1. InGaZnO<sub>4</sub> in a low-density amorphous state at 4.75 g/cm³, O atom (neighbours Ga at 1.80 Å (which has 3 O), Ga at 1.86 Å (4 O), Zn at 2.01 Å (4 O); 2.18 Å from the defect) at an O vacancy (charge +2; the missing O was bonded to 1 In, 1 Ga and 1 Zn; nearest metals Zn at 1.9 Å, In at 2.2 Å, Ga at 2.5 Å, Ga at 3.2 Å and Ga at 3.3 Å): LAK ΔSCF on r²SCAN geometries (remark: not checked against measurements; a learned potential made the glass; without the cell's charged background, about 0.2 eV higher per unit of positive charge) O 1s core-level binding energy shift relative to the O average in the defect-free film 1.04 eV
2. α-quartz SiO2 [P3221], F on O's site next to a vacancy of O, charge +1, atom: O with 2 Si at 1.60 to 1.65 Å, 2.4 Å from the defect: r²SCAN ΔSCF (remark: such values missed their lab check) O 1s XPS chemical shift relative to the defect-free host 1.24 eV, O 1s BE shift due to initial-state effects, relative to the perfect lattice 1.49 eV, ΔE<sub>B</sub>(O 1s) due to final-state effects (vs. the pristine host) -0.25 eV